Simulation summary

[r2SCAN+rVV10] RhSrGe3 in I4mm, tetragonal: atomic volume = 19.9 Å³/atom